Simulation summary

Crystal, Theory, Hirshfeld charge on the Re in the first product [e], Si-F distance (new bond in the second product) [Å], Si-F Mayer bond order (new bond in the second product), Hirshfeld charge on the Si in the second product [e]
the gas-phase abstraction ReF6 + SiCl3 → ReF5 + SiCl3F, ωB97X-D3(BJ), 0.89, 1.58, 1.18, 0.42